DFT results

Task: estimate the r²SCAN result for Cu5V2O10 [P21/c].
Answer: electrons per atom (filled shells, Cu 3d) 9.2, band centre from the valence band top (filled shells, Cu 3d) -2.43 eV, electrons per atom (filled shells, V 3d) 3.0, band centre from the valence band top (filled shells, V 3d) -4.34 eV, electrons per atom (filled shells, O 2p) 5.0 and band centre from the valence band top (filled shells, O 2p) -3.88 eV

Task: estimate the r²SCAN result for YRh2Ge [I4/mmm].
Answer: energy of formation -0.7 eV/atom

Task: estimate the r²SCAN result for HfSc2 [C2/m, monoclinic].
Answer: magnetisation 0.098 T and spin polarisation at Fermi level 27 %

Task: estimate the r²SCAN+rVV10 result for AgSeCl5 [C2/c, monoclinic].
Answer: nearest neighbours (Se–Cl) 2.16 Å and nearest neighbours (Ag–Cl) 2.38 Å

Task: estimate the r²SCAN result for Nb2SrKO6F [Immm, orthorhombic].
Answer: mean electron mass 0.58 m_e

Task: estimate the r²SCAN+U result for CrNb2O6 [C2/c].
Answer: elastic constant (C46) -12.7 GPa

Q: What does r²SCAN give for InHfNbO6 [P-31c]?
A: The quadrupole coupling size (Hf) is 1378 MHz, the highest NQR line (Hf) is 295 MHz, the field gradient Vzz (Nb) is 4.90 ×10²¹ V/m², the field gradient's asymmetry (Nb) is 0.00, the quadrupole coupling size (Nb) is 37.9 MHz and the highest NQR line (Nb) is 6.31 MHz.

Task: estimate the r²SCAN result for Cu2MgY3 [P4/mmm, tetragonal].
Answer: interband ε2 (3 eV) 5.7 and interband ε2 (5 eV) 5.9